DFT results

crystal	space group	expt.	method	remark	result
BaSrMgCl6	P-31c	-	r2SCAN+rVV10	-	mean Bader charge (Ba) 1.65 e; mean Bader charge (Sr) 1.63 e; mean Bader charge (Mg) 1.75 e; mean Bader charge (Cl) -0.84 e
SrZnF4	P21/c	SrZnF4 (I41/a): refractive index 1.455 (at 589 nm, in the basal plane)	r2SCAN shifted to the HSE06 gap	-	refractive index at 589 nm (at 39° from c) 1.48; refractive index at 589 nm (at 44° from a) 1.49; refractive index at 589 nm (along b) 1.50
intermetallic Mg₂PdAu	Fm3̄m	-	DFT-r2SCAN	metallic, and in good metals electrons carry most of the heat	bulk over shear modulus 2.95; longitudinal sound speed 4.05 km/s; transverse sound speed 1.96 km/s; mean sound speed 2.20 km/s; Debye temperature 257 K; minimum lattice thermal conductivity 0.68 W/(m K)
Fe8N	I4/mmm	-	DFT-r2SCAN	-	elastic constant (C11) 273 GPa; elastic constant (C12) 153 GPa; elastic constant (C13) 149 GPa; elastic constant (C33) 319 GPa; elastic constant (C44) 87.2 GPa; elastic constant (C66) 120 GPa
NaSrNpCl₆ (sodium strontium neptunium chloride)	P3̄1c	-	r2SCAN+U	-	magnetisation 0.17 T
intermetallic TiIrZnGa	F4̄3m	-	DFT-r2SCAN	-	electron effective mass 1.60 m_e
intermetallic Y₃Ru₄Ga₄	Immm	-	DFT-r2SCAN	-	magnetisation 0.095 T; spin polarisation at Fermi level -1 %
BaMg₂As₂ (barium magnesium arsenide)	I4/mmm	-	r2SCAN+rVV10	-	quadrupole coupling size (Mg) 1.90 MHz; highest NQR line (Mg) 0.569 MHz; field gradient Vzz (As) 0.91 ×10²¹ V/m²; field gradient's asymmetry (As) 0.00; quadrupole coupling size (As) 6.83 MHz; highest NQR line (As) 3.42 MHz
ScGaF₆ (scandium gallium fluoride)	Fm3̄m	-	DFT-r2SCAN	-	shear modulus 51.5 GPa; Young's modulus 134 GPa; Poisson ratio 0.30; density 3.21 g/cm³; hydrostatic bulk modulus 112 GPa; universal anisotropy index 3.6
intermetallic Fr₄ZnBi₂	C222₁	-	r2SCAN+rVV10	-	mean Bader charge (Fr) 0.66 e; mean Bader charge (Zn) -0.11 e; mean Bader charge (Bi) -1.27 e
K2LiBP2O8	P21/c	-	DFT-r2SCAN	-	elastic constant (C46) -9.5 GPa
NaN₃ (sodium azide)	R3̄m	refractive index 1.38 (in the basal plane), refractive index 1.52 (along c)	r2SCAN shifted to the HSE06 gap	-	refractive index at 589 nm (across c) 1.39; refractive index at 589 nm (along c) 2.30